| crystal | symmetry | system | method | density of states within about 0.2 eV of the Fermi energy [states/eV per atom] |
|---|---|---|---|---|
| AuCuSn2 | Pnnm | (001) surface, 6.5 Å film | SCAN | 0.645 |